Ru (ruthenium) (space group P63/mmc, No. 194), cleavage fracture on a (0001) plane decorated with Cu_Ru substitutional defects, Cu coverage 5.26 atoms nm⁻² or 1 per 3 primitive 1×1 cells, no net cell charge, cleavage through a 2.13 Å interlayer gap
functional: r²SCAN
remark: this method missed its lab check
change in the relaxed work of separation per Cu atom (its segregation energy from the crystal to the new surface, negative if it embrittles): -0.86 eV
relative change in the relaxed work of separation (from the pure crystal's): -12.7 %